Calculated properties

Task: estimate the the study of doping limits (r²SCAN, against HSE06's band edges) result for cubic Sc2Ge2O7 (scandium pyrogermanate) (space group Fd-3m).
Answer: n-type dopability limit below the conduction-band minimum (CBM) 1.69 eV, p-type doping limit relative to the valence band maximum 1.53 eV and lower of the n-type and p-type doping limits 1.53 eV